Simulation summary

We ran r²SCAN on glaserite-type K3Na(SeO4)2 in P-3m1 and found that its hole mass (in the ab plane) is 7.1 m_e and its hole mass (along c) is 9.2 m_e.
When FrMnCmSe3 in Cmcm is calculated with r2SCAN+rVV10, the hole mass (along a) is 2.4 m_e, the hole mass (along c) is 4.5 m_e and the hole mass (along b) is 4.5 m_e.
When RbLi6NbO6 in R-3m, #166 is calculated with r²SCAN, the hole mass (in the ab plane) is 1.6 m_e and the hole mass (along c) is 4.3 m_e.
When NaCaHCl2 in P4/nmm, #129 is calculated with r²SCAN, the hole mass (in the ab plane) is 4.3 m_e.
When SrHgGa2Cl8 in R-3, #148 is calculated with r2SCAN+rVV10, the hole mass (in the ab plane) is 6.0 m_e.
When TiP4O12 in Pbcn is calculated with r²SCAN, the hole mass (along c) is 44 m_e.
We ran r2SCAN+U on LiCrW2O8 in C2/c and found that its hole mass (at 9° from the normal to the ab plane) is 4.6 m_e, its hole mass (at 9° from a) is 24 m_e and its hole mass (along b) is 37 m_e.
We ran r2SCAN+rVV10 on C9H6N12S4Zn4 in R3m, #160 and found that its hole mass (in the ab plane) is 4.1 m_e and its hole mass (along c) is 7.7 m_e.
When ZnGa3ON3 in P1 is calculated with r²SCAN, the hole mass (along a) is 0.33 m_e and the hole mass (normal to the ac plane) is 2.5 m_e.
When Mg(ClO2)2·6H2O in P42/nmc is calculated with r2SCAN+rVV10, the hole mass (in the ab plane) is 27 m_e.
We ran r2SCAN+U on cobalt trifluoride in P4/mbm, #127 and found that its hole mass (along c) is 2.8 m_e.
When YbCoGaO4 in R3m, #160 is calculated with r2SCAN+U, the hole mass (in the ab plane) is 7.2 m_e.
When Rb3VCl6 in C2/c is calculated with r2SCAN+U+rVV10, the hole mass (along c) is 11 m_e.
When C5H9NO2 in P212121 is calculated with r2SCAN+rVV10, the hole mass (along a) is 2.0 m_e and the hole mass (along b) is 12 m_e.
We ran r2SCAN+U on LiMn3F7 in Cmcm and found that its hole mass (along c) is 4.4 m_e.
When FrCoTaO2F4 in C2 is calculated with r2SCAN+U, the hole mass (normal to the bc plane) is 5.3 m_e.
When TaOI2Br in C2/m, #12 is calculated with r2SCAN+rVV10, the hole mass (along b) is 0.36 m_e, the hole mass (at 5° from the normal to the ab plane) is 7.4 m_e and the hole mass (at 5° from a) is 33 m_e.
We ran r²SCAN on Sr10Mg5W2Mo3O30 in C2/m and found that its hole mass (along b) is 1.4 m_e, its hole mass (along a) is 3.3 m_e and its hole mass (normal to the ab plane) is 4.2 m_e.
When (C4H6O2N2)(C4H4O4) in P-1, #2 is calculated with r2SCAN+rVV10, the hole mass (at 12° from [1−10]) is 1.6 m_e, the hole mass (at 14° from [10−1]) is 3.7 m_e and the hole mass (at 28° from [111]) is 25 m_e.
We ran r2SCAN+rVV10 on C9H7CrO3 in P-1, #2 and found that its hole mass (at 24° from [101]) is 40 m_e and its hole mass (at 8° from [11−1]) is 50 m_e.
When C12H12Cl2N4O4Pd in Cc is calculated with r2SCAN+rVV10, the hole mass (at 6° from c) is 41 m_e.
When PbEuTe2 in P4/mmm, #123 is calculated with r2SCAN+rVV10, the hole mass (in the ab plane) is 6.2 m_e.
We ran r2SCAN+rVV10 on BaAgP in Cmcm, #63 and found that its hole mass (along c) is 0.10 m_e, its hole mass (along a) is 0.33 m_e and its hole mass (along b) is 1.4 m_e.
When C8H6O5Pb in P21/c, #14 is calculated with r2SCAN+rVV10, the hole mass (at 8° from a) is 11 m_e, the hole mass (at 8° from the normal to the ab plane) is 18 m_e and the hole mass (along b) is 29 m_e.